Computed values

compound & symmetry & case & method & remark & result \\
\hline
cubic HgPt3 & Pm-3m & (111) surface plane, d_slab = 11.6 Å & DFT-PBEsol & - & electron work function 5.3 eV \\
rhombohedral Ti2NiCoO6 & R3 & - & r²SCAN+rVV10 & not the ground state & me* 2.70 m₀ \\